Computed values

RPBE//r²SCAN+rVV10 gives the reaction O-H* + Ta(OEt)5 → O-Ta(OEt)4* + EtOH (first ligand exchange) on α-cristobalite SiO2(101) with 4.9 single silanols per nm² (1.63 nm² cell) (remark: not checked against measurements) an adsorption energy E$_{ads}$ of the reactant (negative = exothermic) of 0.42 eV, an E$_{rxn}$ (non-interacting reactants to non-interacting products) of 0.05 eV, an energy of reaction ΔE$_r$ at the most favourable site studied (reactants and products both separated) of 0.10 eV, a reaction energy from isolated reactants to adsorbed products (before desorption) of -0.07 eV and an energy required to desorb the gaseous product of 0.12 eV.